Calculated properties

Ga2In2S3Se (No. 8), 2D slab, 1 layer by SevenNet-0+D3(BJ) (machine-learned potential) → cleaving energy 0.29 J/m^2
lithium hafnium bromide (Li2HfBr6) (No. 162), 2D slab, 2 layers by HSE06+D3 → cleaving energy 0.15 J/m^2